According to r2SCAN meta-GGA, Ga$_{6}$NP$_{5}$ in P3m1 (+1% equibiaxial strain in (0001), other strain components zero) has a strain energy of 2.622 meV/atom and a mean in-plane normal stress in the tension-positive convention of 2.227 GPa.
At the DFT (PBEsol) level, chalcopyrite AgAlSe$_{2}$ in I$\bar{4}$2d ((001) plane strained biaxially by +0.5%) shows a strain energy of 0.199 meV/atom and a mean in-plane normal stress in the tension-positive convention of 0.273 GPa.
At the DFT (PBEsol) level, ZrSnS$_{2}$Se$_{2}$ in Cm (+3% equibiaxial strain in (010), other strain components zero) shows a strain energy of 10.10 meV/atom and a mean in-plane normal stress in the tension-positive convention of 2.231 GPa.
According to r2SCAN+rVV10, ordered Sn$_{0.625}$Ge$_{0.375}$O in P4mm ((001) plane strained biaxially by -0.75%) has a strain energy of 1.349 meV/atom and a mean in-plane normal stress in the tension-positive convention of -1.622 GPa.
According to DFT (PBEsol), Mg$_{4}$NiPtS$_{8}$ in C2/m ([100] axis strained by +1.6%, remaining dimensions unchanged) has a strain energy of 1.660 meV/atom and a uniaxial normal stress (compression negative) of 1.831 GPa.
At the MACE-MPA-0+D3(BJ) (machine-learned potential) level, Bi$_{3}$SbS$_{2}$Te$_{4}$ in R3m ((0001) plane strained biaxially by -3.6%) shows a strain energy of 16.10 meV/atom and a mean in-plane normal stress in the tension-positive convention of -2.394 GPa.
According to PET-OMat-S (machine-learned potential), YScInN$_{3}$ in Imm2 (-0.75% strain applied along the [001] axis) has a strain energy of 0.632 meV/atom and a uniaxial normal stress (compression negative) of -2.036 GPa.
At the EAM (force field) level, TaMoCo$_{4}$Al$_{2}$ in P4/mmm (+1.5% equibiaxial strain in (001), other strain components zero) shows a strain energy of 4.806 meV/atom and a mean in-plane normal stress in the tension-positive convention of 3.580 GPa.
According to MACE-MPA-0 (machine-learned potential), Ca$_{2}$Pd$_{2}$Zn in Immm (shear strain of +3.6% between the [010] and [100] directions) has a strain energy of 2.992 meV/atom and a τ of 1.221 GPa.
At the SevenNet-l3i5 (machine-learned potential) level, ordered AlGaS$_{2.5}$Se$_{0.5}$ in C2 ((001) plane strained biaxially by +1.5%) shows a strain energy of 4.573 meV/atom and a mean in-plane normal stress in the tension-positive convention of 2.548 GPa.
According to DFT (PBEsol), Ba$_{3}$SrNb$_{2}$O$_{9}$ in P6$_{3}$/mmc ((0001) plane strained biaxially by +2%) has a strain energy of 6.316 meV/atom and a mean in-plane normal stress in the tension-positive convention of 3.236 GPa.
At the SevenNet-0 (machine-learned potential) level, Ca$_{2}$OsBiO$_{6}$ in R$\bar{3}$ (-3% equibiaxial strain in (0001), other strain components zero) shows a strain energy of 25.00 meV/atom and a mean in-plane normal stress in the tension-positive convention of -10.08 GPa.
At the PET-MAD-S 1.6 (machine-learned potential) level, CdGa$_{4}$Sb$_{4}$Se in R3m ((0001) plane strained biaxially by -0.8%) shows a strain energy of 1.188 meV/atom and a mean in-plane normal stress in the tension-positive convention of -0.838 GPa.
According to DFT (PBEsol), ordered ScTe$_{0.5}$S$_{0.5}$ in R3m ((10$\bar{1}$0) plane strained biaxially by +2%) has a strain energy of 8.710 meV/atom and a mean in-plane normal stress in the tension-positive convention of 3.405 GPa.
According to DFT (PBEsol), ordered InP$_{0.2}$As$_{0.8}$ in Imm2 ((100) plane strained biaxially by +1.5%) has a strain energy of 3.844 meV/atom and a mean in-plane normal stress in the tension-positive convention of 1.661 GPa.
According to r2SCAN+D3(BJ), BeZnSeTe in Pmm2 (-3% biaxial strain in the (010) plane, other dimensions held) has a strain energy of 22.37 meV/atom and a mean in-plane normal stress in the tension-positive convention of -5.396 GPa.
At the r2SCAN meta-GGA level, Cs$_{2}$PdF$_{3}$Br in Amm2 (-2.25% equibiaxial strain in (001), other strain components zero) shows a strain energy of 5.766 meV/atom and a mean in-plane normal stress in the tension-positive convention of -1.384 GPa.
According to rVV10, HfZr3Se12 in Cm (-3% uniaxial strain along [010]) has a strain energy of 7.891 meV/atom and a uniaxial normal stress (compression negative) of -2.784 GPa.
According to mBEEF, TiWMn in I4mm ((110) plane strained biaxially by +2%) (remark: doubtful: the reference from which the result counts may be unsound) has a strain energy of 11.29 meV/atom and a mean in-plane normal stress in the tension-positive convention of 8.078 GPa.
At the PET-OMat-S (machine-learned potential) level, CsMnBr$_{3}$ in P6$_{3}$/mmc ((0001) plane strained biaxially by -1%) (remark: not the ground state) shows a strain energy of 0.598 meV/atom and a mean in-plane normal stress in the tension-positive convention of -0.284 GPa.
At the r2SCAN+D3(BJ) level, ordered ZrSe$_{1.5}$Te$_{0.5}$ in C2/m (+1% strain applied along the [010] axis) shows a strain energy of 0.746 meV/atom and a uniaxial normal stress (compression negative) of 0.953 GPa.
According to SevenNet-l3i5+D3(BJ) (machine-learned potential), Bi2TeI in R-3m (-2.4% biaxial strain in the (0001) plane) has a strain energy of 5.212 meV/atom and a mean in-plane normal stress in the tension-positive convention of -0.965 GPa.
According to CHGNet 0.3.0 (machine-learned potential), NaAgCdSeS in P3m1 (-1.5% strain applied along the [1$\bar{1}$00] axis) has a strain energy of -0.047 meV/atom and a uniaxial normal stress (compression negative) of -0.079 GPa.
According to PET-MAD-S 1.6 (machine-learned potential), BaAg$_{2}$GeSe$_{3}$S in Cm ((010) plane strained biaxially by -1.5%) has a strain energy of 2.452 meV/atom and a mean in-plane normal stress in the tension-positive convention of -1.024 GPa.
According to CHGNet 0.3.0 (machine-learned potential), CaPt$_{2}$AlSn in P4/nmm (-1% strain applied along the [110] axis) has a strain energy of 0.130 meV/atom and a uniaxial normal stress (compression negative) of -0.202 GPa.
At the MACE-MPA-0 (machine-learned potential) level, Na$_{2}$CuSbS$_{4}$ in Amm2 (+3% equibiaxial strain in (001), other strain components zero) (remark: doubtful: it relaxed to a cell whose proportions differ from the given one's by over 8%) shows a strain energy of 11.53 meV/atom and a mean in-plane normal stress in the tension-positive convention of 2.269 GPa.
According to PET-OMAD-S (machine-learned potential), MnP-type NiSi in Pnma (shear strain of +1.8% between the [001] and [100] directions) has a strain energy of 1.529 meV/atom and a τ of 2.272 GPa.
At the SevenNet-l3i5 (machine-learned potential) level, V$_{2}$OF$_{5}$ in C2 (-3.6% equibiaxial strain in (001), other strain components zero) shows a strain energy of 5.186 meV/atom and a mean in-plane normal stress in the tension-positive convention of -1.710 GPa.
According to DFT (PBEsol), Na$_{2}$SiMoN$_{4}$ in I$\bar{4}$ ((001) plane strained biaxially by +3%) has a strain energy of 7.844 meV/atom and a mean in-plane normal stress in the tension-positive convention of 3.026 GPa.
According to GFN1-xTB (tight binding), B8 AlAs ((0001) plane strained biaxially by -2%) (remark: doubtful: it relaxed to a cell whose proportions differ from the given one's by over 8%) has a strain energy of 6.885 meV/atom and a mean in-plane normal stress in the tension-positive convention of -3.073 GPa.
At the r2SCAN+D3(BJ) level, C$_{20}$H$_{16}$Br$_{2}$ in P$\bar{1}$ ((001) plane strained biaxially by +1.5%) shows a strain energy of 0.201 meV/atom and a mean in-plane normal stress in the tension-positive convention of 0.246 GPa.
At the PET-OMat-S (machine-learned potential) level, Rb2MnFeC6N6 in Fm-3m (-0.5% uniaxial strain along [111]) shows a strain energy of -0.017 meV/atom and a uniaxial normal stress (compression negative) of -0.065 GPa.